Computed values

According to r2SCAN meta-GGA, Ti8In (space group I4/mmm, No. 139) has a resistivity times mean free path along worst axis of 23.9 ×10⁻¹⁶ Ω m².

According to r2SCAN meta-GGA, Zr5Zn4Ga (space group P4/mmm, No. 123) has a resistivity times mean free path along worst axis of 33.7 ×10⁻¹⁶ Ω m².

According to r2SCAN meta-GGA, Fe3Ge2 (space group P-6m2, No. 187) has a resistivity times mean free path along worst axis of 18.9 ×10⁻¹⁶ Ω m² and a spin polarisation of current of 62 %.

According to r2SCAN meta-GGA, Co3Zn22 (space group C2/m, No. 12) has a resistivity times mean free path along worst axis of 18.3 ×10⁻¹⁶ Ω m².